First-principles data

SevenNet-l3i5 (machine-learned potential) gives the (001) surface of Ca2SiO4 (C2/c, No. 15) (14.9 Å thick film) a surface energy per unit area of 0.67 J m⁻². r2SCAN meta-GGA gives the (100) surface of PtTe5 (Cmmm, No. 65) (6.2 Å thick film) a surface energy per unit area of 0.56 J m⁻².